Computed values

Within WC, Mn (Fm-3m, no. 225) (under 6 GPa) (remark: doubtful: it includes the strain energy of another functional's geometry) is found to have a ΔH relative to BCC of -82.74 meV/atom.